Calculated properties

Task: estimate the PW91 result for an atomically thin sheet of niobium tungsten telluride NbWTe₄.
Answer: electronic DOS in a window of about ±0.2 eV centered on the Fermi energy 0.652 states/eV per atom

Q: What does DFT-PBEsol give for the cobalt boride CoB in Pnma (+1.2% uniaxial strain along [010]) (remark: doubtful)?
A: The electronic DOS in a window of about ±0.2 eV centered on the Fermi energy is 0.195 states/eV per atom.

Q: What does DFT-PBEsol give for SnAsGe₂ in Pmm2 (at 4 GPa) (remark: doubtful)?
A: The electronic DOS in a window of about ±0.2 eV centered on the Fermi energy is 0.375 states/eV per atom.

Q: What does DFT (LDA) give for PbZnSSe in P4/mmm?
A: The electronic DOS in a window of about ±0.2 eV centered on the Fermi energy is 0.202 states/eV per atom and the average Fermi velocity is 7.671 10⁵ m/s.

Q: What does r²SCAN+rVV10 give for the niobium tin sulfide NbSn₂S₆ in P-3m1 (at 6 GPa)?
A: The electronic DOS in a window of about ±0.2 eV centered on the Fermi energy is 0.238 states/eV per atom.

Q: What does BLYP give for AlB₃N₂Sb₂ in R3m?
A: The electronic DOS in a window of about ±0.2 eV centered on the Fermi energy is 0.098 states/eV per atom.

Task: estimate the DFT-PBEsol result for MnFePd₃Ni₃ intermetallic in P-4m2 (+0.5% uniaxial strain along [110]).
Answer: electronic DOS in a window of about ±0.2 eV centered on the Fermi energy 0.689 states/eV per atom, spin polarization near the Fermi level -54.64 % and maximum atom-resolved spin moment 3.676 Bohr magnetons

Task: estimate the DFT (LDA) result for PtPd₃SiGe₃ in Pm.
Answer: electronic DOS in a window of about ±0.2 eV centered on the Fermi energy 0.243 states/eV per atom

Task: estimate the vdW-DF-cx result for Au₂CuSn intermetallic in Pmm2.
Answer: electronic DOS in a window of about ±0.2 eV centered on the Fermi energy 0.287 states/eV per atom

Task: estimate the DFT-PBEsol result for Au in Fm-3m (at 16 GPa).
Answer: electronic DOS in a window of about ±0.2 eV centered on the Fermi energy 0.269 states/eV per atom, average Fermi velocity 13.77 10⁵ m/s and m.p. 1929 K
In the lab, Au (Fm-3m) at ambient pressure shows a melting point of 1064 °C (bulk).

Task: estimate the DFT (LDA) result for CoAg intermetallic in P-6m2 (-3.6% uniaxial strain along [1-100]).
Answer: electronic DOS in a window of about ±0.2 eV centered on the Fermi energy 1.292 states/eV per atom, average Fermi velocity 2.725 10⁵ m/s, spin polarization near the Fermi level -76.09 % and maximum atom-resolved spin moment 1.665 Bohr magnetons

Task: estimate the DFT-PBEsol result for NaTiNBr in R3m (+3% biaxial strain in the (0001) plane, other dimensions held) (remark: doubtful).
Answer: electronic DOS in a window of about ±0.2 eV centered on the Fermi energy 0.340 states/eV per atom and spin polarization near the Fermi level 85.56 %